OH-covered am-InGaZnO4 in a rearranged geometry, with 3.4 × 10¹⁴ OH/cm² replaced by F, A = 1.16 nm² per surface cell
functional: r²SCAN+rVV10
remark: from a provisional projection; one patch of a glass that a learned potential made
mean ICOHP per F–Ga bond, added F with 1 Ga neighbours: -6.91 eV
mean F-Ga bond order (ICOBI) for added F bonded to 1 Ga: 0.65

hydroxylated β-Ga2O3(010) slab with initial terminal and bridging OH densities of 5.8 and 5.8 nm⁻², respectively, and F in place of 8.7 OH per nm², A = 1.37 nm² per surface cell
functional: r²SCAN+rVV10
remark: a rebuilt layer, which a real surface needn't reach; from a provisional projection
mean ICOHP per F–Ga bond, added F with 1 Ga neighbours: -7.18 eV
mean F-Ga bond order (ICOBI) for added F bonded to 1 Ga: 0.67